hybrid DFT (HSE06) run on HfZrO4 (space group P21), interstitial P, an ordered alloy (remark: the guest may have taken a host atom's site; this charge state isn't settled) finished: d_min(P–Hf), q = -5 = 2.42 Å